crystal  space group  system  functional  result  experimental value
Al$_{2}$Ti$_{5}$N$_{8}$H$_{2}$  P$\bar{3}$m1  (0001) surface plane  r2SCAN meta-GGA  E$_{surf}$ 0.03 J/m2  -
LiInGa$_{2}$  P4/mmm  -  r2SCAN meta-GGA  volume 18.4 Å³/atom  -
LiBe$_{5}$NOF$_{12}$  P1  -  r2SCAN+rVV10  theoretical band gap E$_{g}$ 2.91 eV  -
AlV$_{3}$O$_{6}$F$_{2}$  Pmm2  -  HSE06 hybrid DFT  formation energy -2.89 eV atom⁻¹  -
TiNiPb  P$\bar{4}$m2  -  DFT (PBEsol)  bulk modulus K 125 GPa  -
titanite (calcium titanium silicate)  C2/c  -  HSE06 hybrid DFT  theoretical direct band gap 4.84 eV; calculated density 3.54 g/cc; energy relative to competing phases -15 meV per atom  density 3480 kg/m³ (titanite)
NbSe2  P63/mmc  -  vdW-DF-cx  calculated density 6.63 g/cc; energy relative to competing phases -30 meV per atom; DOS at E$_{F}$ 0.90 per eV per atom  density 6.3 g/cm³ (2H)
In$_{3}$Te$_{4}$  R$\bar{3}$m  spin-orbit: if heavy  the Boltzmann equation for a metal (on r2SCAN's electron-phonon coupling, with PBEsol's spin-orbit correction)  intrinsic (phonon-limited) resistivity ρ$_{e}$-ph at T = 300 K (r²SCAN plus SOC correction, if any) 97.03 uOhm cm; phonon-limited resistivity at 300 K along the most conductive direction (r2SCAN, with any spin-orbit correction) 69.79 uOhm cm; resistivity anisotropy ρ$_{max}$/ρ$_{min}$ (r2SCAN, with any spin-orbit correction) 6.34; electron mean free path λ at 300 K (r2SCAN, with any SOC correction) 4.5 nm; r2SCAN Drude scattering time τ of electrons at 300 K, including any SOC correction 5.4 fs; line resistivity at 8 nm linewidth and 300 K (square cross-section, r2SCAN with any spin-orbit coupling correction) 97.8 uOhm cm  -